Formula & Method & Remark & E$_{a}$ from the adsorbed reactant [eV] \\
\hline
reaction Si(CH3)2(N(C(CH3)(NCH3))(CH3))* → Si(CH3)(N(C(CH3)(NCH3))(CH3))* + CH3* on Ru(0001) & optB88-vdW//rev-vdW-DF2 & the same calculation in rev-vdW-DF2 missed its lab check & 0.47 \\